Pnma BaSi2O5(100) on Fd-3m Si(111) by r2SCAN+rVV10 => shortest distance across 3.39 Å
tetragonal PaAs2(001)/cubic ScF3(100) interface by r2SCAN+rVV10 => shortest distance across 2.05 Å, interface dipole -1.07 eV
AlB2-type YSi2(10-10)/tetragonal BaSrTi2O6(110) [perovskite (100)] interface by r2SCAN+rVV10 => shortest distance across 1.81 Å, interface dipole 0.249 eV
fcc Au(111)/rhombohedral CaMgC2O6(21-34) interface by r2SCAN+rVV10 => shortest distance across 2.33 Å, interface dipole 0.444 eV
Pnma BaCl2(001) on P3221 SiO2(10-10) by r2SCAN+rVV10 => shortest distance across 2.07 Å
hexagonal NiSb(0001)/orthorhombic YAlO3(110) interface by r2SCAN+rVV10 => shortest distance across 1.84 Å, interface dipole 1.25 eV
fcc Pt(110)/L-Mg2NF(101) interface, fit 3 by r2SCAN+rVV10 => shortest distance across 2.19 Å, interface dipole 2.30 eV
trigonal SiTe2(10-10)/zinc-blende ZnTe(110) interface by r2SCAN+rVV10 => shortest distance across 2.66 Å, interface dipole -0.177 eV
TaN(10-10) (P-6m2)/tetragonal ZnSiAs2(101) interface by r2SCAN+rVV10 => shortest distance across 2.01 Å, interface dipole 0.343 eV
tetragonal NbAs(103)/tetragonal AlGaAs2(100) [zincblende (110)] interface, fit 2 by r2SCAN+rVV10 => shortest distance across 2.42 Å, interface dipole 0.280 eV
orthorhombic RuB2(110)/trigonal SrZn2As2(10-11) interface by r2SCAN+rVV10 => shortest distance across 2.20 Å, interface dipole 1.83 eV
cubic TiRu(100)/orthorhombic Ba2PdF6(100) interface by r2SCAN+rVV10 => shortest distance across 1.93 Å, interface dipole -0.862 eV